[DFT (LDA)] SrSi2 (space group I4/mmm): calculated VBM–CBM gap = 0.00 eV; vs measured: SrSi2 (SrSi2 type, P4332): band gap = 0.04 eV (thermal gap from carrier density at 180-300 K, Hall carrier density)
[GLLB-SC] Ta2O5 (space group Pmmn), under uniaxial strain of -0.75% in the [010] direction: calculated VBM–CBM gap = 4.59 eV; vs measured: unstrained Ta2O5 (phase not stated): band gap = 3.9 eV